Calculated properties

Compound  Case  Theory  Remark  Shortest Co-C distance (center to ligand) [Å]  Longest Co-C distance (center to ligand) [Å]  Co-O distance (center to ligand) [Å]  C-Co-Cp angle [degrees]  C-Co-O angle [degrees]  Cp-Co-O angle [degrees]
gaseous CoCp(CO)(thf)  name: carbonyl(cyclopentadienyl)(tetrahydrofuran)cobalt  ωB97X-D3(BJ)  a ground state's spin is unsure  1.812  2.273  2.171  129  101  129